DFT results

a-GaZnO (Ga:Zn = 2:1), O atom (bonded to 3 Ga; 2.68 Å from the defect) at an O vacancy holding one H (charge +1; as H on metal; the missing O was bonded to 3 Ga; nearest metals Ga at 1.8 Å, Ga at 2.0 Å, Ga at 2.3 Å, Zn at 3.2 Å and Ga at 3.3 Å)
functional: r²SCAN
remark: such values missed their lab check; a learned potential made the glass
quadrupole coupling C_Q of ¹⁷O: 5.95 MHz
field-gradient asymmetry η: 0.34